DFT results

formula	space group	functional	real part of the dielectric function at 633 nm	imaginary relative permittivity (2nk) at 633 nm
orthorhombic BaCa$_{2}$Ga$_{2}$Ge$_{2}$	#71	r2SCAN	10	13
orthorhombic Sc$_{5}$Sn$_{2}$Si$_{2}$	#64	r2SCAN	3.8	15
V2NiRh5	I4/mmm	r2SCAN	-16	62
RuAuZn	P4/nmm	r2SCAN	-11	29
tetragonal W$_{2}$B	#140	r2SCAN	4.8	19
tetragonal Ca$_{2}$LaAu$_{2}$	#127	r2SCAN	-5.7	13
monoclinic ordered Y$_{3}$SiTe$_{1.5}$S$_{0.5}$	#12	r2SCAN+rVV10	4.9	10
orthorhombic V$_{3}$PtC	#74	r2SCAN	4.0	24